Calculated properties

Q: What does HISS give for In2AlNP2 [Imm2]?
A: The theoretical smallest valence-to-conduction band gap at the same k-point is 1.053 eV.

Q: What does r2SCAN give for Fr3OI [P63/mmc]?
A: The theoretical smallest valence-to-conduction band gap at the same k-point is 1.724 eV.